When an antiparallel bilayer of GaSe-type InS on ZrSe2 with its upper layer shifted 5/6 of the cell's long diagonal from AbC CbbC stacking (sites lettered from the bottom, anions in capitals, strained to a common lattice, AbC AccA is at 1/3) is calculated with r2SCAN+rVV10 (remark: not checked against measurements), the energy relative to AbC AccA stacking is 52.59 meV per unit cell, the interlayer distance between facing atomic planes is 3.452 Å and the potential step ΔV (upper minus lower vacuum) is 44.1 mV.

When a bilayer of GaSe-type GaInS2 (S-In-Ga-S from the bottom) on HfSe2 in AbC CbbC stacking (sites lettered from the bottom, anions in capitals, strained to a common lattice) is calculated with r2SCAN+rVV10 (remark: not checked against measurements), the energy relative to AbC AccA stacking is 73.96 meV per unit cell, the interlayer distance between facing atomic planes is 3.719 Å and the potential step ΔV (upper minus lower vacuum) is 433.3 mV.

When a bilayer of GaSe-type GaInS2 (S-Ga-In-S from the bottom) on ZrS2 in AbC CbbC stacking (sites lettered from the bottom, anions in capitals, strained to a common lattice) is calculated with optB86b-vdW (remark: not checked against measurements), the energy relative to AbC AccA stacking is 71.65 meV per unit cell, the interlayer distance between facing atomic planes is 3.576 Å and the potential step ΔV (upper minus lower vacuum) is -222.5 mV.

When a bilayer of GaSe-type Ga2SSe (Se-Ga-Ga-S from the bottom) on SnS2 in AbC BaaB stacking (sites lettered from the bottom, anions in capitals, strained to a common lattice) is calculated with HSE06-D3(BJ) on r2SCAN+rVV10 geometries (remark: not checked against measurements; sensitive to the layer spacing, which this method didn't relax), the energy relative to AbC AccA stacking is 8.42 meV per unit cell.